Simulation summary

MgV4O10·4H2O (P-1); r2SCAN+U; C44 16.1 GPa; C55 16.5 GPa; C66 31.0 GPa; C14 5.3 GPa; C15 1.9 GPa; C16 -1.3 GPa
LaAg2Al (P6_3/mmc); r2SCAN; density of states at the Fermi energy 1.01 per eV per atom
LiCuTe (P4/nmm); r2SCAN; electron mass m* in the basal (ab) plane 0.29 mₑ; electron effective mass along the c axis 0.28 mₑ
CaZr(PO4)2 (Pnma); HSE06; computed band gap Eg 6.31 eV